{"formula": "threefold O beside Sn and La in HfO2 at Δμ(O) = −2 eV", "xc": "VASP (PBEsol, Makov-Payne)", "first-electron trap depth [eV]": 0.183, "first-electron optical trap depth [eV]": 1.16, "binding energy (BE) [eV]": 0.121}
{"formula": "O_3c vacancy with Sn and Y neighbors in ZrO2 under Δμ(O) = −3 eV", "xc": "HSE06", "first-electron trap depth [eV]": 1.69, "lattice relaxation energy for the first electron [eV]": 1.63, "first-electron optical trap depth [eV]": 3.32, "binding energy (BE) [eV]": 1.13}